Simulation summary

Crystal, Symmetry, System, Method, Remark, Result
reaction IrCp(CO)2* + O* → IrCp(CO)* + CO2* on Ir(111) precovered with 5.0 O per nm², -, in-plane cell area 1.61 nm², optB88-vdW//rev-vdW-DF2, "the same calculation in rev-vdW-DF2 missed its lab check on clean surfaces' barriers; an adsorbate's ring lies on the surface, and has nearly left its metal", barrier height from the separately adsorbed reactants 1.59 eV
Ga-for-Ti substitution in amorphous Ti42C17N41, -, mean value over the sites sampled, r2SCAN, not checked against measurements; a learned potential made the glass; sites were chosen for an easy hop of the host's atom, "Eb(solute–V_Ti), neighbouring pair, positive for attraction 0.32 eV"
"amorphous mixed oxide of indium, gallium and zinc in the atomic proportions 2:1:3", -, "In atom (bonded to 6 O at 2.14 to 2.27 Å), melt-quench model no. 4, without defects", HSE06 on r2SCAN geometries, "such values missed their lab check, which had only other elements; a learned potential made the glass", ¹¹⁵In NQCC (C_Q) -108 MHz
α-alumina, R-3c, "pair made of an oxygen vacancy defect and a substitutional yttrium impurity at the aluminum site, charge +2, atom: Al with 5 O at 1.76 to 1.93 Å, 2.2 Å from the defect", r2SCAN ΔSCF, "such values missed their lab check, which had only other elements", binding-energy shift of the Al 2p photoemission peak from its position in the defect-free material 0.85 eV; Al 2p initial-state CLS vs. defect-free bulk 0.91 eV; final-state term of the Al 2p CLS (referenced to the defect-free bulk) -0.06 eV
pristine Ti(0001), -, "surface Ti atom (bonded to H and 9 Ti; 0.1 Å below the adsorbate-free surface's top heavy atom) beside reacted EtOH (split into C2H5O (on Ti) and H (on Ti)), surface coverage 0.84 nm⁻²", r2SCAN ΔSCF on r2SCAN+rVV10 geometries, "its lab check passed, but had no case like this; other products may be lower", "Ti 2p3/2 core-level binding energy relative to EF (calibrated against one experimental peak) 453.60 eV; EB(Ti 2p3/2) − EB(substrate Ti 2p3/2) -0.12 eV; Ti 2p3/2 core-level shift excluding final-state screening, relative to the same line of the substrate -0.03 eV; core-hole screening contribution to the Ti 2p3/2 BE shift relative to the substrate signal -0.09 eV"
Si(100)-2×1 with both atoms of every dimer capped by a single H, -, "reaction Si-H* + Mn(EtCp)2 → Si-Mn(EtCp)* + EtCpH (ligand exchange on a hydrogen-ended surface), A = 1.18 nm² per surface cell", r2SCAN+rVV10, its electronic state is in doubt; the gas's spin state is unsure; the saddle covers only a later part of the step, zero-point energy correction to the transition-state energy relative to the separated reactants 0.04 eV
Ge (germanium), -, "pair made of a substitutional indium dopant and a substitutional indium dopant, spin state with total moment 0 μB for defect charge 0 and 1 μB for defect charge -1", r2SCAN, the pair isn't bound at some charges; such values missed their lab check, "PL FWHM (0 K, electron capture, initial charge 0) 0.10 eV; emission bandwidth at 0 K for hole capture by a center of charge -1 0.03 eV"
amorphous gallium-zinc oxide (1:5 Ga:Zn), -, "Zn atom (bonded to 3 O and 1 H; to 4 O without the defect; 1.71 Å from the defect) at interstitial H (charge -1; as H on metal; nearest metals Zn at 1.6 Å, Zn at 1.7 Å, Zn at 2.5 Å, Zn at 3.0 Å and Ga at 3.0 Å)", r2SCAN, such values missed their lab check; a learned potential made the glass; usually not the lowest form at this charge; includes a lasting rearrangement of the glass, zinc-67 quadrupolar coupling C_Q -15.3 MHz; electric field gradient asymmetry parameter 0.88